| Compound | System | Method | Remark | Shortest axis of the pseudocubic unit cell [angstrom] | b_pc (a_pc ≤ b_pc ≤ c_pc) [angstrom] | Long-axis lattice parameter of the pseudocubic cell [angstrom] |
|---|---|---|---|---|---|---|
| antipolar o-Hf0.5Zr0.5O2 (Pbca) containing 12.5% Gd and 6.25% Ti on a cation basis plus compensating V_O on 3.12% of the O sublattice | unstressed, disorder represented by a single Hf13Zr13Gd4Ti2O62 quasirandom cell | PBEsol | not checked against measurements | 5.054 | 5.114 | 5.245 |